Simulation summary

formula	symmetry	case	functional	remark	result
rutile-type TiO2 with 1 Hf substituted for Ti per 8 formula units	-	(101) film coherently strained to IrO2, space group P-1, ideal rutile axes	DFT-PBEsol	the same calculation in PBEsol on the r2SCAN+rVV10 structure missed its lab check; for one orientation of the dopants	clamped-ion permittivity ε_∞,a 7.03; optical dielectric constant along the b axis 6.75; high-frequency relative permittivity parallel to the c axis 8.08
OH-covered a-HfO2 with 6.7 OH nm⁻²	-	reaction O-H* + AlEt3 → O-AlEt2* + C2H6 (first ligand exchange), in-plane supercell area 1.19 nm²	ωB97M-V//r2SCAN+rVV10	r2SCAN+rVV10 missed its lab check on barriers; one patch of a glass that a learned potential made	energy barrier measured from the adsorbed state 0.67 eV; transition-state energy relative to the separated reactants -1.33 eV; activation energy of the reverse reaction starting from the adsorbed products 2.24 eV
H loss from adsorbed Mo(NH)F to give MoNF* and H* on β-Mo2N(001) with Mo/N termination	-	-	harmonic transition-state theory on rev-vdW-DF2	this method missed its lab check on barriers	log₁₀ of the forward rate constant k_f (s⁻¹) at 200 °C 1.9; log₁₀ of the forward rate constant k_f (s⁻¹) at 300 °C 3.9; log₁₀ of the forward rate constant k_f (s⁻¹) at 400 °C 5.3; log10 k_b (s⁻¹ per site, unit coverages) at 300 °C 3.5
Ga1 In1 O4 Zn1	P2/m	V_Zn–Mg_Zn complex, Ga and Zn ordered in rows, charge -2, atom: O with 2 Ga at 1.83 Å and 1 Mg at 2.08 Å, 2.1 Å from the defect	DFT-r2SCAN	-	net Bader charge on O in the ground state -1.33 e; Δq_Bader(O) relative to the pristine bulk -0.03 e
the aqueous conversion of [RuO2F(OH)(H2O)] (trigonal bipyramidal, triplet) to [RuOF(OH)3] (trigonal bipyramidal, singlet)	-	balanced by liquid water	LC-ωPBE-D3(BJ)/SMD//B3LYP-D4 with no outer waters	not checked against measurements	standard Gibbs energy change at 25 °C 3.6 kJ mol⁻¹
wurtzite ZnO with Mg on 25% of the cation sites	-	stress-free, one quasi-random Zn36Mg12O48 cell	r2SCAN+rVV10	not checked against measurements	lattice constant a 3.235 angstrom; lattice parameter c 5.169 angstrom
clean Mo(110)	-	tetrakis(dimethylamido)hafnium adsorbed on a full inhibitor layer of trimethoxy(propyl)silane (bound by Si(nPr)(OMe)3 → SiC5H13O2* + CH2O* + ½ H2; 2.0 per nm²), in-plane cell area 1.54 nm²	transition-state theory on optB88-vdW//r2SCAN+rVV10	not checked against measurements; with estimated vibrations	activation energy for molecular desorption from the Arrhenius equation at 250 °C 0.87 eV; decadic logarithm of the molecular desorption rate constant in s⁻¹ at 150 °C 8.7; decadic logarithm of the molecular desorption rate constant in s⁻¹ at 250 °C 10.7; decadic logarithm of the molecular desorption rate constant in s⁻¹ at 350 °C 12.1
gas-phase dissociation GaMe(dmae) → GaMe + dmae	-	dmae: 2-dimethylaminoethoxo	ωB97M-V//ωB97X-D3(BJ)	not checked against measurements	bond strength (BDE, 0 K) 2.75 eV
antipolar orthorhombic Pbca Hf0.5Zr0.5O2 with a cerium cation fraction of 6.25%	-	in-plane lattice fixed to the polar phase's (001) plane at -3% biaxial strain, most stable orientation of this phase, one Hf15Zr15Ce2O64 special quasirandom structure	r2SCAN+rVV10	-	mean Bader net atomic charge on cerium 2.41 e; mean Bader net atomic charge on hafnium 2.73 e; mean Bader net atomic charge on zirconium 2.69 e; mean Bader net atomic charge on oxygen -1.34 e
second intermediate in the aqueous cleavage of the Si-N bond of Si(OH)3-NH2 (a cluster model of silicon nitride) by F⁻	-	1 further explicit water, etchant at 1 mol/L, associative path; at this point: adduct	ωB97M-V/SMD//B3LYP-D4	-	Si(central)–N(leaving) Wiberg index 0.42; IAO net charge q(Si) of the central atom 1.89 e; net atomic charge of the leaving N from IAO population analysis -0.79 e; Si-F WBO (newly formed bond) 0.49
fluorine substituting for oxygen in amorphous indium gallium zinc oxide (In:Ga:Zn = 3:1:2)	-	O site with original O–In bond lengths of 2.08, 2.16, 2.20 and 2.28 Å, E_F at the CBM, referenced to ½F2 and ½O2	DFT-r2SCAN	a learned potential made the glass; not checked against measurements; one site in one model	E_f (q = +1) -0.81 eV
single Ga adatom on a free-standing h-BN monolayer containing a single B vacancy	-	-	rev-vdW-DF2 on r2SCAN+rVV10 geometries	not checked against measurements; leaving the opening costs more	through-sheet diffusion barrier from where the atom lands 0.57 eV
O vacancy near the interface of amorphous HfO2 on monolayer WSe2	-	2.0 Å into the a-HfO2 from interface 1	HSE06+D3(BJ)	one site in one model; one charge is only metastable; the defect moves or rebonds away from this site; includes a wider rearrangement of the stack; a lower structure may be missing; this method missed its lab check	Fermi level at the +2/+1 charge-state crossover, relative to the monolayer WSe2 VBM 2.08 eV; Fermi level at the +2/0 charge-state crossover, relative to the monolayer WSe2 VBM 1.84 eV
amorphous In-Ga-Zn-O (In:Ga:Zn = 2:3:1)	-	O atom (bonded to 3 Ga; 2.94 Å from the defect) at interstitial H (charge -1; as H on metal; nearest metals Ga at 1.5 Å, Ga at 1.9 Å, Ga at 3.1 Å, Ga at 3.6 Å and In at 3.8 Å)	LAK on r2SCAN geometries	such values missed their lab check; a learned potential made the glass; usually not the lowest form at this charge; includes a lasting rearrangement of the glass	¹⁷O C_Q 6.64 MHz
amorphous SiO2 film surface with an areal OH density of 4.1/nm²	-	(1-ethyl-1,4-cyclohexadiene)(ethylbenzene)ruthenium adsorbed on a full inhibitor layer of butylphosphonic acid (bound by BuPO3H2 + OH* → PC4H10O3* + H2O; 3.4 per nm²), supercell area 1.45 nm², p_gas = 10 Pa	transition-state theory on rev-vdW-DF2//r2SCAN+rVV10	not checked against measurements; one patch of a glass that a learned potential made; the slab has a lower form; with estimated vibrations	log10 of the fractional coverage of physisorbed or chemisorbed intact molecules in equilibrium with the gas at 250 °C, not counting reactions -8.8
cyclopentadienyl detachment step on Al–Ni-terminated NiAl(110) (Al(CH3CH(CH2)CH3)2(Cp)* → Al(CH3CH(CH2)CH3)2* + (Cp)*)	-	-	rev-vdW-DF2	this method puts whole depositions too far uphill	energy of reaction with all species adsorbed separately -0.69 eV